Simulation summary

According to r²SCAN, YIrSi in Pnma (r2SCAN structure, axes b < a < c) has a ballistic conductance per unit area across the (001) plane of 0.234 ×10¹⁵ S/m², a ballistic conductance per unit area across the (100) plane of 0.218 ×10¹⁵ S/m², a ballistic conductance per unit area across the (010) plane of 0.303 ×10¹⁵ S/m², a ballistic conductance per unit area across the (110) plane of 0.288 ×10¹⁵ S/m², a ballistic conductance per unit area across the (101) plane of 0.229 ×10¹⁵ S/m² and a ballistic conductance per unit area across the (011) plane of 0.310 ×10¹⁵ S/m². According to HSE06, Nb5Si3B in P6_3/mcm (r2SCAN structure) has a ballistic conductance per unit area across the (0001) plane of 0.490 ×10¹⁵ S/m², a ballistic conductance per unit area across the (10-10) plane of 0.421 ×10¹⁵ S/m², a ballistic conductance per unit area across the (11-20) plane of 0.427 ×10¹⁵ S/m² and a ballistic conductance per unit area across the (10-11) plane of 0.464 ×10¹⁵ S/m².